DFT results

| Compound | System | Functional | Remark | Result |
|---|---|---|---|---|
| H–I bond scission in adsorbed HI to give adatoms on chlorine-precovered Ir(111) (7.8 Cl atoms/nm²) | surface cell area 1.03 nm² | RPBE//rev-vdW-DF2 | the layer rearranges into a higher form than its reference, and a lower one may exist; the search may have missed a lower arrangement of the layer; the reactant is unbound in this method, so this means little | activation barrier from the adsorbed reactant 0.26 eV |
| elementary step *SiCl2F2 → *SiClF2 + *Cl on the Ni/Si-terminated (010) facet of NiSi in the cell setting with b < a < c | - | optB88-vdW//rev-vdW-DF2 | the same calculation in rev-vdW-DF2 missed its lab check | activation barrier from the adsorbed reactant 0.45 eV; energy of the transition state relative to the gas-phase reactant 0.03 eV |
| SiH2Cl2* dissociation into SiH2Cl* and Cl* on Si-terminated NbSi2(10-12) with 6.5 preadsorbed Br atoms per nm² | surface cell area 1.53 nm² | optB88-vdW//rev-vdW-DF2 | the same calculation in rev-vdW-DF2 missed its lab check on clean surfaces' barriers; the surface itself rearranges; an adsorbed state may be short-lived; the layer rearranges into a higher form than its reference, and a lower one may exist; only an estimate, as no saddle converged | activation barrier from the adsorbed reactant 1.43 eV |
| dissociation of adsorbed NH3 into adsorbed NH2 and H on Ru(10-15) with 1.8 preadsorbed Cp ligands per nm² | surface cell area 1.69 nm² | RPBE//rev-vdW-DF2 | - | activation barrier from the adsorbed reactant 1.01 eV; reverse activation barrier from the separately adsorbed products 1.71 eV |
| the reaction cyclo[C(O)CH2CH2CHCHCH2CH2CH]* → cyclo[C(O)CH2CH2CCHCH2CH2CH]* + H* on Pt(111) | - | optB88-vdW//rev-vdW-DF2 | the same calculation in rev-vdW-DF2 missed its lab check | activation barrier from the adsorbed reactant 0.78 eV |
| surface reaction HfNF(ads) → HfN(ads) + F(ads) on HfN(100) with mixed Hf/N termination | - | RPBE//rev-vdW-DF2 | - | activation barrier from the adsorbed reactant 1.11 eV |
| reaction CuI* → Cu* + I* on Al/Cu-terminated η2-CuAl(001) (axes b < c < a) | - | rev-vdW-DF2 | this method missed its lab check; the saddle has no imaginary mode on a rigid slab | activation barrier from the adsorbed reactant 0.41 eV; energy of the transition state relative to the gas-phase reactant -2.89 eV |
| reaction Rh(hfac)(CO)2* → Rh(CO)2* + hfac* on Rh(211) precovered with 4.5 Si per nm² | 1.78 nm² cell, hfac: hexafluoroacetylacetonate | RPBE//rev-vdW-DF2 | DFT didn't follow the whole path | activation barrier from the adsorbed reactant 0.32 eV; energy of the transition state relative to the gas-phase reactant -0.09 eV |
| Al(C2H5)(dmap)* → Al(C2H5)* + dmap* on the Al-terminated Ni2Al3(10-11) surface | dmap: 1-dimethylamino-2-propoxide | RPBE//rev-vdW-DF2 | DFT didn't follow the whole path | activation barrier from the adsorbed reactant 0.82 eV |
| the reaction MoO2I2* → MoOI2* + O* on Mo(321) precovered with 10.8 O per nm² | 1.11 nm² cell | RPBE//rev-vdW-DF2 | the layer rearranges into a higher form than its reference, and a lower one may exist; it may split as it lands; the barrier may be far too high, as the path may not begin at the reactant's lowest pose; the saddle has no imaginary mode on a rigid slab | activation barrier from the adsorbed reactant 0.66 eV |
| AlCl3* → AlCl2* + Cl* step on a θ-CuAl2(101) slab with mixed Al/Cu termination | - | r2SCAN+rVV10//rev-vdW-DF2 | the same calculation in rev-vdW-DF2 missed its lab check | activation barrier from the adsorbed reactant 0.05 eV; energy of the transition state relative to the gas-phase reactant -1.73 eV |
| reaction Zr(C2H4)CpCl2* → ZrCpCl2* + C2H4* on Al-terminated D023-ZrAl3(110) | - | rev-vdW-DF2 | this method missed its lab check | activation barrier from the adsorbed reactant 0.06 eV |
| Ru(CH3)Cl(CO)3* → RuCl(CO)3* + CH3* on Al/Ru-terminated RuAl(110) | - | RPBE//rev-vdW-DF2 | - | activation barrier from the adsorbed reactant 0.99 eV |
| reaction Al(CH3CH(CH2)CH3)2(dmap)* → Al(CH3CH(CH2)CH3)2* + dmap* on Al-terminated NiAl(100) | dmap: 1-dimethylamino-2-propoxide | rev-vdW-DF2 | this method missed its lab check | activation barrier from the adsorbed reactant 0.74 eV; energy of the transition state relative to the gas-phase reactant -1.87 eV |
| the reaction Si2Cl6* → SiCl2SiCl3* + Cl* on Si-terminated TaSi2(10-12) precovered with 5.2 I per nm² | 1.53 nm² cell | r2SCAN+rVV10//rev-vdW-DF2 | the same calculation in rev-vdW-DF2 missed its lab check on clean surfaces' barriers; the saddle has no imaginary mode on a rigid slab | activation barrier from the adsorbed reactant 1.68 eV; energy of the transition state relative to the gas-phase reactant 1.08 eV |
| the reaction SiH3CH3* → SiH2CH3* + H* on Si-terminated PtSi(011) (axes b < a < c) precovered with 15.8 Si per nm² | 1.58 nm² cell | rev-vdW-DF2 | this method missed its lab check on clean surfaces' barriers; the surface itself rearranges; the search may have missed a lower arrangement of the layer | activation barrier from the adsorbed reactant 0.73 eV; energy of the transition state relative to the gas-phase reactant 0.39 eV |
| surface reaction CH2NC* → CH2* + CN* on C54 TiSi2(131) (Si/Ti termination, a < b < c setting) | - | rev-vdW-DF2 | this method missed its lab check | activation barrier from the adsorbed reactant 0.99 eV |
| reaction Mo(N(CH3)2)4* → Mo(N(CH3)2)3* + N(CH3)2* on Si-terminated tetragonal MoSi2(112) precovered with 4.8 CH3 per nm² | surface cell area 1.65 nm² | rev-vdW-DF2 | this method missed its lab check on clean surfaces' barriers; the surface itself rearranges; the layer rearranges into a higher form than its reference, and a lower one may exist; DFT didn't follow the whole path | activation barrier from the adsorbed reactant 2.33 eV; energy of the transition state relative to the gas-phase reactant 1.54 eV |
| breakup of surface-bound SiBr3Cl into an adsorbed SiBr3 fragment and one chlorine adatom on the scandium/silicon-terminated (010) face of ScSi (c the shortest axis, b the longest) | - | r2SCAN+rVV10//rev-vdW-DF2 | the same calculation in rev-vdW-DF2 missed its lab check; the path may rise further; it probably has a faster way to split; only an estimate, as no saddle converged; further bonds break past the saddle | activation barrier from the adsorbed reactant 0.00 eV; energy of the transition state relative to the gas-phase reactant -3.12 eV |